First-principles data

| Formula | System | Theory | Remark | Result |
|---|---|---|---|---|
| oxygen vacancy in amorphous In–Ga–O (In:Ga = 2:1) | structure 2, 180 atoms per cell | HSE06 (relaxed in HSE06) | a learned potential made the glass; not checked against measurements; the RPA puts such levels lower in energy | depth of the thermodynamic transition level ε(+2/0) below the CBM, using the most stable site for each charge -0.37 eV |
| H interstitial in amorphous In2O3 | averaged over sites | DD-PBE0 | a learned potential made the glass; not checked against measurements | (+1/-1) transition level below the conduction band minimum (only hydride configurations counted for charge -1) -1.17 eV |
| self-trapped holes (a peroxide at charge +2) in amorphous Ga-Zn oxide (Ga:Zn = 1:1) | on atoms within a few Å of an O site at the top of the valence band, originally bonded to Zn at 1.86 Å, Ga at 1.97 Å, Zn at 2.01 Å, Zn at 2.01 Å | HSE06 | a learned potential made the glass; not checked against measurements, and a related check on crystals missed; a single hole may be bound too weakly; one site in one model | (2+/+) charge transition level below the CBM 1.50 eV; (+/0) charge transition level below the CBM 2.09 eV; (2+/+) charge transition level above the VBM 1.06 eV; (+/0) charge transition level above the VBM 0.47 eV |
| oxygen interstitial (O_i) in a-In-Ga-Zn-O with In:Ga:Zn = 2:1:1 | at a site where it rests at charge 0 as a peroxide ion, with O bonded to Ga at 1.87 Å, In at 2.22 Å, and O bonded to Zn at 2.12 Å, In at 2.13 Å, In at 2.50 Å | HSE06 (relaxed in HSE06) | a learned potential made the glass; not checked against measurements, and a related check on crystals missed; the RPA puts such levels lower in energy; one site in one model; includes a lasting rearrangement of the glass | (0/2−) charge transition level below the CBM 1.01 eV |